Calculated properties

compound & space group & case & functional & result \\
\hline
InAl₃PAs₃ & Pmm2, No. 25 & -3% uniaxial strain parallel to [010] & DFT-r2SCAN & longest distance from As to its first shell of neighbours 2.599 Å; mean transverse strain 0.752 % \\
polonium dioxide & Fm3̄m, No. 225 & (001) biaxial strain, ε = +1% & SOGGA & calculated smallest direct gap 2.620 eV \\